DFT results

## TeAsI (space group P2_1/m, No. 11), 2D sheet, 1 ML
rMS-RPBEl results
remark: doubtful: it includes the strain energy of another functional's geometry
formation energy: -0.1 eV/atom

## Ru2AuAl3 (space group P4/mmm, No. 123), (110) slab, 6.5 Å thick
DFT-HSE06 results
remark: doubtful
density of states within about 0.2 eV of the Fermi level: 0.352 states/eV per atom

## TiTaMo2 (space group Cmcm, No. 63), (010) slab, 8.9 Å thick
DFT-PBEsol results
work function: 4.6 eV

## La5Cu2Bi (space group I4/mcm, No. 140), barium-for-lanthanum substitution (12-fold site), on 1 of 20 sublattice sites
DFT-PBEsol results
remark: doubtful: the cells may differ in a second way, such as a distortion that only some of them made, so their differences needn't come from the stated change
density of states within about 0.4 eV of the Fermi level: 1.184 states/eV per atom

## L12 CrPt3 (space group Pm-3m), (111) surface, 8.9 Å film
DFT-PBEsol results
work function: 5.4 eV

## PtS2 (space group P6_3mc, No. 186), 2D sheet, 1 ML
PET-OMat-S+D3(BJ) (machine-learned potential) results
cleavage energy: 0.5 J/m2

## Hf3RuZn2 (space group P4/mmm)
MACE-MPA-0 (machine-learned potential) results
formation energy: -0.4 eV/atom

## BaPbHf2O6 (space group Imm2)
DFT-HSE06 results
volume: 14 Å³/atom